Computed values

Calculations on a (1 0 1) slab of Zr5MoRh4 (#123) (slab thickness = 12.9 Å) with HSE12s yield a DOS near E_F (about ±0.2 eV) of 0.658 states/eV per atom.
In the lab, MgTiO3 (geikielite, R-3) shows a band gap of 3.7 eV. Calculations on magnesium titanate (MgTiO3) (#2) with sX-LDA yield a calculated band-gap energy of 5.26 eV.
With HSE03, we obtain for Pt4Au5 (#139) a DOS near E_F (about ±0.4 eV) of 0.582 states/eV per atom.
Calculations on a sheet of AgSb2F12 (P-1) (2 layers) with r2SCAN+D3(BJ) yield a DOS near E_F (about ±0.2 eV) of 0.338 states/eV per atom.
With rVV10, we obtain for the (0001) surface of UPt3 (P63/mmc) (7.4 Å film) a DOS near E_F (about ±0.2 eV) of 1.391 states/eV per atom, an electron spin polarization in an energy window around E_F of 84.38 % and a highest spin moment of any atom of 1.807 Bohr magnetons.
Calculations on Ag6Al (#12) with r2SCAN yield a DOS near E_F (about ±0.4 eV) of 0.260 states/eV per atom.
With N12-SX, we obtain for a (1 0 0) slab of ordered AgCl0.5Br0.5 (#42) (slab thickness = 11.2 Å) a calculated smallest direct gap of 2.805 eV.
Calculations on Mn4Al4Si3Ge (#107) with r2SCAN (remark: doubtful: it includes the strain energy of another functional's geometry) yield an E_form of -0.24 eV atom⁻¹.
With r2SCAN, we obtain for substitutional S on the Se site (SSe) (site 2 of 3) in Ba2GeSe4 (#11) (1 of 16 replaced) a cell length a of 7.099 Å, a b of 7.136 Å, a c-axis lattice parameter of 9.168 Å, a mean dopant–nearest-neighbour distance of 2.216 Å and a relative variation of the volume per atom of -0.476 %.
Calculations on MgIn2SeSTe2 (#1) with PET-OMat-S (machine-learned potential) yield a S-wave velocity of the polycrystalline material of 1.763 km s⁻¹ and a θ_D from the mean sound velocity of 182.9 K.
With PET-OMat-S (machine-learned potential), we obtain for Sr3Cu2Ge3 (#63) an atomic volume of 25.1 Å³ per atom.
Calculations on Li substituting for Au in BaAuCu (P-6m2) (1 in 8) with HISS yield a DOS near E_F (about ±0.4 eV) of 0.344 states/eV per atom.
Calculations on a (0 0 1) slab of Mg4Co (#15) (slab thickness = 15.6 Å) with PBEsol yield a work function φ of 3.33 eV.
Calculations on SnGe2ZnO4 (#6) with r2SCAN+rVV10 yield a m_h* (harmonic average over directions) of 0.508 m₀, a highest phonon frequency at q = 0 for the cell used in the calculation of 657.1 1/cm and a mixing energy relative to Sn3ZnO4 and Ge3ZnO4 in the Pm structure of -1.804 meV per atom.
With LDA, we obtain for MoCoSi (#62) a calculated band-gap energy of 0.00 eV.
With optB88-vdW, we obtain for a (1 1 0) slab of RhAuGa3 (#12) (slab thickness = 13.1 Å) a work function φ of 4.74 eV.
Calculations on AgAu3O4 (#2) with r2SCAN yield a mean separation ⟨d⟩ between silver and its 2 closest neighbors of 2.080 Å.
With DD-r2SCANH, we obtain for Rb5H3Cl2 (C2/m) a calculated maximum bandgap in the neighbourhood of the Fermi energy of 6.169 eV and a calculated energy of the lowest unoccupied state relative to the highest occupied state of 6.169 eV.
With PBEsol, we obtain for the (010) surface of La3FeAu (C2/m) (7.7 Å film) a γ_surf of 0.80 J/m2.
Calculations on Ag3Sn4 (#2) with r2SCAN yield a DOS near E_F (about ±0.4 eV) of 0.365 states/eV per atom.
With r2SCAN+SOC, we obtain for a neutral vacant Ti site (VTi) in Ti2TaNbC4 (#139) (supercell size: 32 atoms, reference: pure elements) a formation enthalpy of 6.55 eV.
Calculations on Zn substituting for Se (site 2 of 3) in ZrSe3 (P21/m) (1 in 24) with rVV10 yield a DOS near E_F (about ±0.4 eV) of 0.137 states/eV per atom.
Calculations on a sheet of ScBi2SbTe6 (Pm) (2 layers) with HSE06+D3 (remark: doubtful) yield a conduction band minimum below the vacuum level of 4.69 eV.
Calculations on substitutional Pd on the Ag site (PdAg) in AgCuAl3 (#164) (1 of 8 replaced) with r2SCAN+SOC yield a DOS near E_F (about ±0.4 eV) of 0.257 states/eV per atom.